DFT results

According to DFT (r2SCAN), a defect pair of the O vacancy and the O vacancy in α-quartz silicon(IV) oxide (space group P3₂21) (net spin 0 μB at charge +2 and 1 μB at charge +1) (remark: one charge is never the lowest (negative U); an unsure charge correction) has a mass-weighted structural difference ΔQ = (Σ mi ΔR_i²)^½ between charge states +2 and +1 of 3.27 amu^½ Å and a max. atomic displacement, +2/+1 of 0.54 Å.

At the DFT (r2SCAN) level, an As-for-Zn substitution in wurtzite zinc monoxide (net spin 0 μB at charge +3 and 1 μB at charge +2) (remark: one charge is never the lowest (negative U)) shows a mass-weighted structural difference ΔQ = (Σ mi ΔR_i²)^½ between charge states +3 and +2 of 2.12 amu^½ Å and a max. atomic displacement, +3/+2 of 0.17 Å.

At the DD-r2SCAN level, a Fe-for-Hf substitution in ordered Hf₀.₅Zr₀.₅O₂ (space group Pc) (net spin 4 μB at charge +2 and 5 μB at charge +1, in a metastable form at charge +1) (remark: the same atoms are lower as another defect) shows a mass-weighted structural difference ΔQ = (Σ mi ΔR_i²)^½ between charge states +2 and +1 of 2.86 amu^½ Å and a max. atomic displacement, +2/+1 of 0.43 Å.

At the hybrid DFT (HSE06) level, Mo on Al's site in wurtzite AlN (space group P63mc) (net spin 2 μB at charge +1 and 1 μB at charge 0) (remark: the spin is unsure) shows a mass-weighted structural difference ΔQ = (Σ mi ΔR_i²)^½ between charge states +1 and 0 of 1.90 amu^½ Å and a max. atomic displacement, +1/0 of 0.17 Å.

At the HISS level, Mg on Ga's site next to a vacancy of Ga in wurtzite GaN (space group P63mc) (net spin 2 μB at charge +2 and 1 μB at charge +1) (remark: the same atoms are lower as another defect) shows a mass-weighted structural difference ΔQ = (Σ mi ΔR_i²)^½ between charge states +2 and +1 of 1.99 amu^½ Å and a max. atomic displacement, +2/+1 of 0.18 Å.

According to HISS, a defect pair of a C-for-Si substitution and an Al-for-Si substitution in β-trisilicon tetranitride (space group P6₃/m) (net spin 1 μB at charge 0 and 0 μB at charge -1, in a metastable form at charge 0) has a mass-weighted structural difference ΔQ = (Σ mi ΔR_i²)^½ between charge states 0 and -1 of 1.19 amu^½ Å and a max. atomic displacement, 0/-1 of 0.13 Å.